Calculated properties

When InLuGe2O7 [C2/m] (on the lattice of InScGe2O7) is calculated with DFT (r2SCAN) (remark: doubtful: a control may not isolate what it is meant to, or may not be quite as described), the threshold energy for strong absorption (10 per micrometer) is 5.128 eV.
When SiSSe [P21/c] is calculated with rev-vdW-DF2, the threshold energy for strong absorption (10 per micrometer) is 3.203 eV, the reflectance at 589 nm is 21.82 %, the index of refraction n for 589 nm light is 2.753, the absorption index k at 589 nm is 0.000, the index of refraction n for 193 nm light is 2.409 and the absorption index k at 193 nm is 1.815.
We ran DFT-PBEsol on AlBiTe [Pnma] (remark: doubtful: it relaxed to a cell whose proportions differ from the given one's by over 8%) and found that its threshold energy for strong absorption (10 per micrometer) is 1.409 eV, its reflectance at 589 nm is 49.70 %, its index of refraction n for 589 nm light is 5.091, its absorption index k at 589 nm is 1.841, its index of refraction n for 193 nm light is 0.909 and its absorption index k at 193 nm is 2.178.
When HfZrSi2C4 [P3m1] (+4.5% biaxial strain in the (0001) plane, other dimensions held) is calculated with DFT (r2SCAN), the threshold energy for strong absorption (10 per micrometer) is 1.456 eV, the reflectance at 589 nm is 27.59 %, the index of refraction n for 589 nm light is 2.967, the absorption index k at 589 nm is 0.807, the index of refraction n for 193 nm light is 2.146 and the absorption index k at 193 nm is 2.326.
We ran hybrid DFT (HSE06) on Mg2HgCdTe4 [P3m1] and found that its threshold energy for strong absorption (10 per micrometer) is 3.009 eV, its reflectance at 589 nm is 20.97 %, its index of refraction n for 589 nm light is 2.661, its absorption index k at 589 nm is 0.256, its index of refraction n for 193 nm light is 1.964 and its absorption index k at 193 nm is 2.221.
When GaAl2B2As5 [R3m] is calculated with hybrid DFT (HSE06), the threshold energy for strong absorption (10 per micrometer) is 2.977 eV, the reflectance at 589 nm is 28.91 %, the index of refraction n for 589 nm light is 3.324, the absorption index k at 589 nm is 0.084, the index of refraction n for 193 nm light is 2.006 and the absorption index k at 193 nm is 3.208.
When SiBr4 [C2/c] is calculated with rev-vdW-DF2, the threshold energy for strong absorption (10 per micrometer) is 4.186 eV, the reflectance at 589 nm is 11.20 %, the index of refraction n for 589 nm light is 2.006, the absorption index k at 589 nm is 0.000, the index of refraction n for 193 nm light is 2.163 and the absorption index k at 193 nm is 0.977.
We ran hybrid DFT (HSE06) on Ag3P11 [Cm] (-2% biaxial strain in the (100) plane) and found that its threshold energy for strong absorption (10 per micrometer) is 2.345 eV, its reflectance at 589 nm is 34.92 %, its index of refraction n for 589 nm light is 3.878, its absorption index k at 589 nm is 0.202, its index of refraction n for 193 nm light is 1.939 and its absorption index k at 193 nm is 2.378.
We ran RS-DDH on ZnGa2S2TeSe [P1] (+1.6% uniaxial strain along [001], other dimensions held) and found that its threshold energy for strong absorption (10 per micrometer) is 3.131 eV, its reflectance at 589 nm is 22.31 %, its index of refraction n for 589 nm light is 2.791, its absorption index k at 589 nm is 0.000, its index of refraction n for 193 nm light is 2.451 and its absorption index k at 193 nm is 2.080.
We ran hybrid DFT (HSE06) on HfRuFeGe [F-43m] (on the lattice of TiRuFeGe) and found that its threshold energy for strong absorption (10 per micrometer) is 1.992 eV, its reflectance at 589 nm is 48.16 %, its index of refraction n for 589 nm light is 5.455, its absorption index k at 589 nm is 0.650, its index of refraction n for 193 nm light is 2.500 and its absorption index k at 193 nm is 3.034.
We ran hybrid DFT (HSE06) on Sn3HfS3Se5 [P3m1] (+1% biaxial strain in the (0001) plane) and found that its threshold energy for strong absorption (10 per micrometer) is 2.332 eV, its reflectance at 589 nm is 30.98 %, its index of refraction n for 589 nm light is 3.503, its absorption index k at 589 nm is 0.155, its index of refraction n for 193 nm light is 2.434 and its absorption index k at 193 nm is 2.284.
We ran M06-HF on AuGaOS [P2_1/c] and found that its threshold energy for strong absorption (10 per micrometer) is 9.895 eV, its reflectance at 589 nm is 8.787 %, its index of refraction n for 589 nm light is 1.843, its absorption index k at 589 nm is 0.000, its index of refraction n for 193 nm light is 2.008 and its absorption index k at 193 nm is 0.000.
We ran DFT (r2SCAN) on B8N2AsP3Sb2 [C2] and found that its threshold energy for strong absorption (10 per micrometer) is 2.963 eV, its reflectance at 589 nm is 30.91 %, its index of refraction n for 589 nm light is 3.504, its absorption index k at 589 nm is 0.005, its index of refraction n for 193 nm light is 2.620 and its absorption index k at 193 nm is 2.856.
We ran evGW@r²SCAN on antifluorite K2ReCl6 [Fm-3m] (remark: not the ground state) and found that its threshold energy for strong absorption (10 per micrometer) is 6.302 eV, its reflectance at 589 nm is 7.171 %, its index of refraction n for 589 nm light is 1.732, its absorption index k at 589 nm is 0.000, its index of refraction n for 193 nm light is 2.560 and its absorption index k at 193 nm is 0.398.
We ran DD-RSH-CAM on MgC2 [P4_2/mnm] (+0.8% biaxial strain in the (001) plane) and found that its threshold energy for strong absorption (10 per micrometer) is 6.497 eV, its reflectance at 589 nm is 10.54 %, its index of refraction n for 589 nm light is 1.961, its absorption index k at 589 nm is 0.000, its index of refraction n for 193 nm light is 2.757 and its absorption index k at 193 nm is 0.145.
When SrBi2O6 [P-31m] (+3% uniaxial strain along [11-20]) is calculated with DFT-PBEsol, the threshold energy for strong absorption (10 per micrometer) is 2.358 eV, the reflectance at 589 nm is 20.20 %, the index of refraction n for 589 nm light is 2.579, the index of refraction n for 193 nm light is 2.441 and the absorption index k at 193 nm is 0.744.
When Hf2SnS4Se2 [P3m1] (-0.75% biaxial strain in the (0001) plane) is calculated with r²SCANh, the threshold energy for strong absorption (10 per micrometer) is 2.619 eV, the reflectance at 589 nm is 27.54 %, the index of refraction n for 589 nm light is 3.209, the absorption index k at 589 nm is 0.009, the index of refraction n for 193 nm light is 2.589 and the absorption index k at 193 nm is 1.722.
We ran DFT (r2SCAN) on LiBaAgHfS4 [P-42c] and found that its threshold energy for strong absorption (10 per micrometer) is 3.019 eV, its reflectance at 589 nm is 19.51 %, its index of refraction n for 589 nm light is 2.582, its absorption index k at 589 nm is 0.006, its index of refraction n for 193 nm light is 2.011 and its absorption index k at 193 nm is 1.551.
We ran GW (G₀W₀@PBEsol) on Ag6Si2O7 [P2/c] (remark: doubtful: the cell may not be fully relaxed) and found that its threshold energy for strong absorption (10 per micrometer) is 2.575 eV, its reflectance at 589 nm is 17.97 % and its absorption index k at 589 nm is 0.145.
We ran DD-RSH-CAM on Sr2Y2O5 [P4/mmm] and found that its threshold energy for strong absorption (10 per micrometer) is 6.567 eV, its reflectance at 589 nm is 8.602 %, its index of refraction n for 589 nm light is 1.830, its absorption index k at 589 nm is 0.000, its index of refraction n for 193 nm light is 2.315 and its absorption index k at 193 nm is 0.104.
When GaSeCl [Pmmn] is calculated with r²SCAN50, the threshold energy for strong absorption (10 per micrometer) is 5.395 eV, the reflectance at 589 nm is 15.03 %, the index of refraction n for 589 nm light is 2.266, the absorption index k at 589 nm is 0.000, the index of refraction n for 193 nm light is 3.319 and the absorption index k at 193 nm is 1.182.
We ran TM on ordered CdS0.8Se0.2 [I4/m] (+2% uniaxial strain along [001]) and found that its threshold energy for strong absorption (10 per micrometer) is 2.590 eV, its reflectance at 589 nm is 30.42 %, its index of refraction n for 589 nm light is 3.451, its absorption index k at 589 nm is 0.165, its index of refraction n for 193 nm light is 1.510 and its absorption index k at 193 nm is 1.840.
When Sn3P4 [P-43m] (-0.8% biaxial strain in the (111) plane) is calculated with DD-RSH-CAM, the threshold energy for strong absorption (10 per micrometer) is 2.035 eV, the reflectance at 589 nm is 39.28 %, the index of refraction n for 589 nm light is 4.281, the absorption index k at 589 nm is 0.558, the index of refraction n for 193 nm light is 1.334 and the absorption index k at 193 nm is 2.562.
When SrGeP2O8 [C2/m] (+2.4% biaxial strain in the (001) plane) is calculated with DFT-PBEsol, the threshold energy for strong absorption (10 per micrometer) is 5.085 eV, the reflectance at 589 nm is 8.068 %, the index of refraction n for 589 nm light is 1.794, the absorption index k at 589 nm is 0.000, the index of refraction n for 193 nm light is 1.840 and the absorption index k at 193 nm is 0.279.
We ran DD-r²SCANH on AuS2Cl [C222_1] (+1% uniaxial strain along [100]) and found that its threshold energy for strong absorption (10 per micrometer) is 2.252 eV, its reflectance at 589 nm is 33.55 %, its index of refraction n for 589 nm light is 3.749, its absorption index k at 589 nm is 0.125, its index of refraction n for 193 nm light is 2.242 and its absorption index k at 193 nm is 0.978.
When Mg4ZnHgAs4 [P3m1] (-1.5% uniaxial strain along [0001]) is calculated with DFT (LDA), the threshold energy for strong absorption (10 per micrometer) is 1.372 eV, the reflectance at 589 nm is 44.76 %, the index of refraction n for 589 nm light is 4.564, the absorption index k at 589 nm is 1.446, the index of refraction n for 193 nm light is 0.899 and the absorption index k at 193 nm is 2.447.
When PbAg2GeO4 [I222] is calculated with mBEEF, the threshold energy for strong absorption (10 per micrometer) is 2.631 eV, the reflectance at 589 nm is 20.71 %, the index of refraction n for 589 nm light is 2.647, the absorption index k at 589 nm is 0.231, the index of refraction n for 193 nm light is 1.571 and the absorption index k at 193 nm is 0.987.
We ran DFT-PBEsol on HfSiC2 [R3m] (+2.25% uniaxial strain along [0001]) and found that its threshold energy for strong absorption (10 per micrometer) is 1.637 eV, its reflectance at 589 nm is 37.51 %, its index of refraction n for 589 nm light is 3.793, its absorption index k at 589 nm is 1.143, its index of refraction n for 193 nm light is 2.197 and its absorption index k at 193 nm is 2.093.
When LiVO3 [R-3] is calculated with hybrid DFT (HSE06), the threshold energy for strong absorption (10 per micrometer) is 4.402 eV, the reflectance at 589 nm is 15.33 %, the index of refraction n for 589 nm light is 2.287, the absorption index k at 589 nm is 0.000, the index of refraction n for 193 nm light is 1.826 and the absorption index k at 193 nm is 0.942.
We ran TPSSh on Sc2MnTeO8 [Cmmm] (spins alternating (001) planes) and found that its threshold energy for strong absorption (10 per micrometer) is 3.308 eV, its reflectance at 589 nm is 16.33 %, its index of refraction n for 589 nm light is 2.357, its absorption index k at 589 nm is 0.001, its index of refraction n for 193 nm light is 2.065 and its absorption index k at 193 nm is 0.855.
We ran rev-vdW-DF2 on Te2O2SeS [Pm] (+1% biaxial strain in the (001) plane) (remark: doubtful: it relaxed to a cell whose proportions differ from the given one's by over 8%) and found that its threshold energy for strong absorption (10 per micrometer) is 1.792 eV, its reflectance at 589 nm is 46.53 %, its index of refraction n for 589 nm light is 4.913, its absorption index k at 589 nm is 1.337, its index of refraction n for 193 nm light is 1.027 and its absorption index k at 193 nm is 1.427.
We ran DFT-PBEsol on Y2Ga4ScAlN8 [Amm2] (-3% uniaxial strain along [001], other dimensions held) and found that its threshold energy for strong absorption (10 per micrometer) is 3.192 eV, its reflectance at 589 nm is 23.86 %, its index of refraction n for 589 nm light is 2.909, its absorption index k at 589 nm is 0.049, its index of refraction n for 193 nm light is 2.111 and its absorption index k at 193 nm is 1.968.